Calculated properties

## Ga1 N1, Be_Ga–Mg_Ga, net spin 0 μB at charge 0 and 1 μB at charge -1
HISS results
remark: one charge is never the lowest (negative U); the spin is unsure; this method missed its lab check
(0/−) CTL above the VBM: 0.58 eV
(0/−) CTL below the CBM: 3.47 eV

## a-InGaO (In:Ga = 1:5), Ga atom (bonded to 5 O; to 4 O without the defect; 3.56 Å from the defect) at interstitial H (charge -1; as H on metal; nearest metals Ga at 1.5 Å, In at 2.2 Å, Ga at 2.7 Å, Ga at 3.1 Å and Ga at 3.2 Å)
r2SCAN results
remark: such values missed their lab check; a learned potential made the glass; usually not the lowest form at this charge
⁷¹Ga quadrupolar coupling constant C_Q: 11.4 MHz
quadrupole asymmetry parameter η: 0.67

## gas-phase ligand exchange Cu(dmap)2 + SiH(CH3)3 → CuH(dmap) + Si(CH3)3(OCH(CH2N(CH3)2)(CH3)), dmap: 1-dimethylamino-2-propoxide
transition-state theory with Eckart tunneling on ωB97M-V//ωB97X-D3(BJ) results
remark: not checked against measurements
decadic logarithm of the fraction of reactive collisions in the infinite-pressure limit at 100 °C: -12.7
decadic logarithm of the fraction of reactive collisions in the infinite-pressure limit at 200 °C: -11.5
decadic logarithm of the fraction of reactive collisions in the infinite-pressure limit at 300 °C: -10.6
decadic logarithm of the fraction of reactive collisions in the infinite-pressure limit at 400 °C: -10.0

## In-Ga-Zn oxide (amorphous, 3:2:1 metal atomic ratio), O atom (neighbours Ga at 1.84 Å (which has 4 O), Ga at 1.92 Å (5 O), In at 2.08 Å (6 O)), defect-free, quenched sample 3, 1 eV broadening, energy scale calibrated to ZnO's measured peak
r²SCAN with half a core hole results
remark: not checked against measurements; a learned potential made the glass
O K-edge absorption cross section at the 1st of 3 peaks: 0.93 Mb
O K-edge XAS peak cross-section (peak 2 of 3): 1.01 Mb
O K-edge XANES peak cross-section (peak 3 of 3): 0.89 Mb

## In-Ga-Zn oxide (amorphous, 10:1:1 metal atomic ratio), O atom (bonded to 3 In and 1 Zn at 1.98 to 2.22 Å), defect-free, quenched sample 7
r2SCAN results
remark: such values missed their lab check; a learned potential made the glass
¹⁷O quadrupolar coupling constant C_Q: 1.02 MHz
quadrupole asymmetry parameter η: 0.81

## elementary step SiH3N(CH3)2* → SiH2N(CH3)2* + H* on the Si-terminated (10-12) surface of NbSi2 at a preadsorbed Si coverage of 13.7 nm⁻², 1.53 nm² cell
RPBE//rev-vdW-DF2 results
remark: the layer has a lower arrangement that the search missed; the barrier may be too high, as the path starts above the reactants' lowest state; it binds differently on the clean surface
E_TS(covered) − E_TS(clean), both relative to the gas phase: 1.25 eV

## wurtzite AlN in P63mc, Hf on Al's site next to Ti on Al's site, charge 0, spin 1, about C1 symmetry, nucleus: Ti with 4 N at 1.99 to 2.11 Å, part of the defect and with the most spin
HSE06 results
remark: not checked against measurements
⁴⁷Ti quadrupolar coupling constant: -37.2 MHz
η: 0.59

## Ge in Fd-3m, interstitial Cr at the coherent twin boundary on (111), charge +1
HSE06 on r²SCAN geometries (VASP) results
remark: not checked against measurements
segregation energy at the lowest-energy site in the fault (negative = bound): -0.111 eV

## the reaction MoH2(cyclo[CCHCHCHCH])(Cp)* → MoH2(Cp)* + cyclo[CCHCHCHCH]* on Mo(321)
harmonic transition-state theory on optB88-vdW//rev-vdW-DF2 results
remark: the same calculation in rev-vdW-DF2 missed its lab check on barriers; an adsorbate's ring lies on the surface, and has nearly left its metal
log10 k_fwd (s⁻¹) at 200 °C: 8.5
log10 k_fwd (s⁻¹) at 300 °C: 9.3
log10 k_fwd (s⁻¹) at 400 °C: 9.9

## In-Ga-Zn oxide (amorphous, 2:3:1 metal atomic ratio), O atom (bonded to 2 In and 1 Zn; 3.67 Å from the defect) at an O vacancy holding two H (charge +2; as one H on metal and a hydroxyl; the missing O was bonded to 1 In, 2 Ga and 1 Zn; nearest metals Ga at 1.8 Å, Ga at 2.3 Å, In at 2.4 Å, Zn at 2.8 Å and Ga at 3.4 Å)
r2SCAN results
remark: such values missed their lab check; a learned potential made the glass
¹⁷O quadrupolar coupling constant C_Q: 7.12 MHz
quadrupole asymmetry parameter η: 0.63

## gas-phase electron-impact dissociative ionization Cr(CO)5(PF3) + e⁻ → PF3⁺ + Cr(CO)5 + 2e⁻
ωB97M-V//ωB97X-D3(BJ) results
remark: not checked against measurements
0 K thermochemical limit for the reaction: 13.05 eV

## CHCHCHCC* → CCHCHCC* + H* on Ir(100)
optB88-vdW//rev-vdW-DF2 results
remark: the same calculation in rev-vdW-DF2 missed its lab check
intrinsic activation energy of the surface step, from the adsorbed reactant: 1.17 eV

## amorphous Hf2Si2O5N2, reaction Hf-N + HCl → Hf-Cl + H-N of one molecule with one Hf-N bond, at one 2.41 Å bond picked as typical, with the attacked Hf bonded to 5 O and 3 N, and the leaving N to 2 Si and 2 Hf at angles of 90°, 97° and 129° to the bond
r²SCAN+rVV10 results
remark: this method missed its lab check on reaction energies; a learned potential made the glass; other bonds change too; the search is unsure in glasses with a metal; the molecule falls apart with no barrier; the attacked bond doesn't fully break
reaction energy ΔE referenced to the isolated molecule and the bare glass, negative if favorable: 0.21 eV

## Al1 Ru1 in Pm-3m, Os_Ru center
optB86b-vdW on r²SCAN geometries results
remark: not checked against measurements
heat of solution of osmium (references: bulk Os and bulk Ru): 0.53 eV

## CdF2(111) slab, reaction Cd* + 2 F* + 2 SiH4(g) → Cd vacancy + CdH2(g) + 2 SiH3F(g) at a top Cd atom (originally bonded to 7 F), 1.50 nm² cell
ωB97M-V//r²SCAN+rVV10 results
remark: r2SCAN+rVV10 missed its lab check on which materials etch
overall ΔE per removed atom: 2.79 eV

## interstitial H near the interface of SiO2 on GaN(1-100), 3.5 Å into the amorphous SiO2 from interface 2, bonded to 1 O at charge +1, bonded to 1 Si at charge -1, Fermi level at the VBM of GaN, against H2 molecules
r2SCAN results
remark: one site in one model; its depth differs with its charge; not checked against measurements
formation energy (q = +1): -1.60 eV